Calculated properties

| crystal | space group | method | result |
|---|---|---|---|
| Hf4S5Te3 | Pm | rVV10 | V/N 26.4 Å^3/atom |
| TiNiSi4 | R-3m | PET-OMat-S (machine-learned potential) | ΔE_f -0.34 eV per atom |
| ScRh2Si2 | I4/mmm | SevenNet-0 (machine-learned potential) | V/N 15.7 Å^3/atom |
| NaGeSb | P63mc | r2SCAN | computed electronic band gap 0.27 eV |